| Formula | Case | Functional | Force pulling the O back (at 4.87 fs) [eV/Å] | Force pulling the O back (at 10.43 fs) [eV/Å] | Force pulling the O back (at 16.18 fs) [eV/Å] | Force pulling the O back (at 25.02 fs) [eV/Å] | Force pulling the O back (at 35.67 fs) [eV/Å] | Force pulling the O back (at 48.05 fs) [eV/Å] |
|---|---|---|---|---|---|---|---|---|
| clean Al(110) surface after addition of 4.4 O/nm² | recoil ejection of O from the surface, kick along the outward normal to the O atom, which has 2 O-Al bonds to the surface and is outermost, 0.90 nm² cell at 0 K, one trajectory after a recoil of 10.63 eV | r2SCAN molecular dynamics | 5.03 | 5.80 | 4.12 | 1.51 | 1.13 | 0.80 |